According to HSE06, an unsaturated bond on a Si atom bonded to three other Si atoms, close to the interface of HfO2 on Si(001) (0.7 Å into the Si from interface 2, the lower (001) face of Si against HfO2, total charge 0, reaction: among the atoms of Si-H + HCl, a step that breaks Si-H, O-H and Hf-Cl and forms Si-Cl, Hf-Cl, Hf-H and H-H) (remark: one path at one site in one model; not checked against measurements) has an energy of reaction (final minus initial state) of -0.14 eV. According to r2SCAN, a Si dangling bond (backed by two O and one Si) near the interface of SiO2 on Si(111) (1.4 Å into the amorphous SiO2 from interface 1, total charge 0, reaction: Si• + HCl → Si-Cl + H) (remark: one path at one site in one model; the released atom ends up bonded, not free; the start was held apart, and is no minimum; the path dips below its start; not checked against measurements) has an energy of reaction (final minus initial state) of -1.32 eV. At the HISS level, a C dangling bond (three Si back bonds) near the interface of SiO2 with the polar faces of 4H-SiC (0.8 Å into the 4H-SiC from interface 2, the C face, (000-1), of 4H-SiC against SiO2, total charge +1, reaction: among the atoms of C-H + H in a bond of the channel, a step that breaks C-H and Si-H and forms C-H and C-Si) (remark: one path at one site in one model; the products have a lower arrangement; the same calculation in HSE06 missed its lab check) shows an energy of reaction (final minus initial state) of 0.11 eV. According to LC-ωPBE, a Si dangling bond (backed by three Si) near the interface of HfSiO4 on Si(001) (0.5 Å into the Si from interface 2, the lower (001) face of Si against HfSiO4, total charge 0, reaction: Si• + H2O → Si-OH + H) (remark: one path at one site in one model; the released atom ends up bonded, not free; an end point may not be fully relaxed; the path dips below its start; not checked against measurements) has an energy of reaction (final minus initial state) of -0.23 eV. At the r2SCAN level, vacant O site near the junction of Al2O3 with the (001) surface of Ge (2.5 Å into the amorphous Al2O3 from interface 1, the upper (001) face of Ge against Al2O3, total charge +1, reaction: H in the O vacancy → the vacancy + H on a nearby anion) (remark: one path at one site in one model; not checked against measurements) shows an energy of reaction (final minus initial state) of 2.23 eV. At the HISS level, a Si dangling bond (backed by one Ge, one O and one Si) near the interface of HfO2/SiO2 on Si0.5Ge0.5(001) strained to Si (0.7 Å into the Si0.5Ge0.5 from interface 1, the upper (001) face of Si0.5Ge0.5 against SiO2, total charge 0, reaction: among the atoms of Si• + H2S, a step that breaks Ge-Si, Hf-S and S-H and forms Si-H and Si-S) (remark: one path at one site in one model; not checked against measurements) shows an energy of reaction (final minus initial state) of 0.20 eV. According to HISS, a Ge dangling bond (backed by three Ge) near the interface of SiO2 on Ge(001) (1.1 Å into the Ge from interface 2, total charge 0, reaction: Ge• + HF → Ge-F + H) (remark: one path at one site in one model; not checked against measurements) has an energy of reaction (final minus initial state) of 1.77 eV. At the r²SCAN+rVV10 level, an intact Al-O bond near the interface of a-Al2O3 on SnO(001) (0.4 Å into the amorphous Al2O3 from interface 1, total charge 0, reaction: Al-O + HF → Al-F + H-O) (remark: one path at one site in one model; the bonds that change differ from those named; an end point may not be fully relaxed; may include a change elsewhere in the stack; the path dips below its start; not checked against measurements) shows an energy of reaction (final minus initial state) of -0.91 eV.